crystal & symmetry & functional & remark & average volume per atom [Å3/atom] \\
\hline
MnFe2Ga & Fm-3m & vdW-DF-cx & not the ground state & 11.1 \\
chalcopyrite CdSiAs$_{2}$ & - & B3LYP+SOC & - & 25.1 \\